When the aluminum interstitial in monoclinic WO3 (P21/c) is calculated with r2SCAN, the distance from the Al atom to its nearest neighbour, O (charge +3) is 1.93 Å.

When interstitial Al in rhombohedral BaTiO3 (R3m) is calculated with r2SCAN, the distance from the Al atom to its nearest neighbour, O (charge +3) is 1.78 Å and the distance from the Al atom to its nearest neighbour, O (charge +2) is 1.79 Å.